According to HSE06, barium metaantimonate (BaSb₂O₆) (P4/mmm, tetragonal) has a lowest optical phonon frequency at Γ (imaginary shown as negative) of 124.3 cm^-1.
At the PBEsol level, cadmium germanium diphosphide chalcopyrite shows an isotropic shear modulus μ (Hill approximation) of 36.97 GPa, a modulus of elasticity (Hill average) of 94.99 GPa, an elastic stiffness c11 of 109.5 GPa, an elastic stiffness c12 of 55.71 GPa and an elastic stiffness c13 of 58.12 GPa.
At the DSH level, lithium metastannate (Li₂SnO₃) (Cmmm, orthorhombic) (ε = +2.4% along [100], all other strain components zero) shows a calculated E_gap of 5.68 eV.
At the PBEsol level, ZrNi5 (Cmmm) (on the lattice of TiNi5) shows a calculated E_gap of 0.00 eV. Experiment gives unstrained ZrNi5 (AuBe5 type, F-43m) a band gap of 0 eV (a metal, no gap).
According to r²SCAN, ordered In₀.₂₅Al₀.₇₅Sb₀.₅As₀.₅ (Amm2, orthorhombic) has an electron effective mass m* of 0.12 m0.
At the r2SCAN+rVV10 level, MnSeF (P3m1) (+2.25% shear strain between [11-20] and [1-100]) (remark: without LO-TO splitting) shows a highest optical phonon frequency at Γ of 316 cm^-1.
At the PET-OMat-S (machine-learned potential) level, TaVAu10 (Imm2) (remark: not the ground state) shows a vt (polycrystal) of 1.490 km/s and a Debye characteristic temperature from elastic data of 192.9 K.
At the r2SCAN+D3(BJ) level, Pt2S3Te (P3m1) shows a formation energy of -0.43 eV atom⁻¹.
At the M06-2X level, Sr₂TiGeO₆ (Fm3̄m, cubic) shows a calculated direct gap Eg,dir of 8.048 eV.
According to r²SCAN, Sn7PbO12 (P1) has a V/N of 14.4 Å3/atom.
According to r2SCAN+SOC, Al5P2AsSb2 (R3m) (-3% biaxial strain in the (0001) plane) has a V/N of 23.3 Å3/atom.
According to HSE06+BSE, ordered KCl₀.₅Br₀.₅ (R3̄m, rhombohedral) has an Eb (lowest direct exciton) of 0.993 eV, a lowest dipole-allowed exciton energy of 4.715 eV and a 589 nm refractive index with excitonic contributions included of 1.746.